Simulation summary

3-atom Pd cluster on the Ag(111) surface, lowest-energy flat-lying configuration / r²SCAN+rVV10 / shortest intracluster Pd–Pd distance 2.71 angstrom / shortest interatomic distance to Ag in the surface 2.68 angstrom / sum of the Bader charges of the cluster atoms -0.40 e / net spin magnetisation of the cluster by Hirshfeld partitioning 0.0 μ_B / E_adh (vs. isolated cluster at its as-adsorbed geometry, positive if bound) 6.59 eV
cluster of 5 Pd atoms on a single layer of 1T-PtSe2, lowest-energy flat-lying configuration / r²SCAN+rVV10 / shortest intracluster Pd–Pd distance 2.76 angstrom / shortest interatomic distance to Se in the surface 2.42 angstrom / sum of the Bader charges of the cluster atoms 0.25 e / net spin magnetisation of the cluster by Hirshfeld partitioning 0.0 μ_B / E_adh (vs. isolated cluster at its as-adsorbed geometry, positive if bound) 7.87 eV